HSEsol gives a neutral Zr interstitial in Zr2Ga (P63/mmc) (36-atom cell) an average DOS within approximately ±0.4 eV of the Fermi level of 0.644 states/eV per atom.

rVV10 gives a neutral Se vacancy (V_Se) (next to 3 Ti) in Mo3Se2Te6Ti (P3m1, #156) (36-atom cell) (remark: doubtful: a reported test of magnetic order or of stability may not show what is said of it) an average DOS within approximately ±0.4 eV of the Fermi level of 0.210 states/eV per atom.

HSE06 gives substitutional Ca on the Ti site (Ca_Ti) in β-Al2O5Ti (Cmcm, #63) (1 in 6) a calculated max. energy gap near E_F of 4.286 eV and a calculated energy gap between occupied and unoccupied states of 4.286 eV.

LDA predicts that the (110) surface of BaMg3 (Fm-3m) (22.0 Å film) has an average DOS within approximately ±0.2 eV of the Fermi level of 0.784 states/eV per atom.